Computed values

## Cl2CrO2Tl (Pmm2, no. 25), AFM, alternating (100) planes
r2SCAN+rVV10 results
ρ: 5.482 g cm⁻³
avg. NN distance rNN: 2.196 Å

## CoFeZn (P3m1, no. 156)
PBEsol results
ρ: 8.817 g cm⁻³
avg. NN distance rNN: 2.427 Å
lattice parameter along the a axis: 3.987 Å
lattice parameter c: 4.930 Å
average Zn-site bond length (14 nearest neighbors): 2.615 Å

## Se4Sr (C2/c, no. 15)
PBEsol results
ρ: 5.270 g cm⁻³
avg. NN distance rNN: 2.624 Å
lattice parameter along the a axis: 5.965 Å
b-axis lattice constant: 11.00 Å
lattice parameter c: 7.764 Å
β (conventional cell): 93.65 deg

## Ni2Pd (P2/m, no. 10)
PBEsol results
ρ: 10.39 g cm⁻³
avg. NN distance rNN: 2.487 Å
lattice parameter along the a axis: 4.384 Å
b-axis lattice constant: 2.607 Å
lattice parameter c: 6.263 Å
β (conventional cell): 92.68 deg

## Ta2Sn2S6TeSe (Cm)
r2SCAN results
ρ: 5.351 g cm⁻³
avg. NN distance rNN: 2.499 Å
lattice parameter along the a axis: 12.76 Å
b-axis lattice constant: 7.331 Å
lattice parameter c: 9.091 Å
β (conventional cell): 133.3 deg

## NbTa2W8 (C2/m, no. 12)
r2SCAN results
ρ: 17.76 g cm⁻³
avg. NN distance rNN: 2.753 Å
lattice parameter along the a axis: 16.32 Å
b-axis lattice constant: 3.192 Å
lattice parameter c: 7.167 Å
β (conventional cell): 105.3 deg

## Fe6GeSi (P4/mmm, no. 123), AFM, alternating (100) planes
PBEsol results
ρ: 8.404 g cm⁻³
avg. NN distance rNN: 2.398 Å

## NiFeSb2O8 (Cmmm)
r2SCAN results
ρ: 6.329 g cm⁻³
avg. NN distance rNN: 1.941 Å
lattice parameter along the a axis: 6.340 Å
b-axis lattice constant: 6.539 Å
lattice parameter c: 6.151 Å
average Fe-site bond length (6 nearest neighbors): 1.914 Å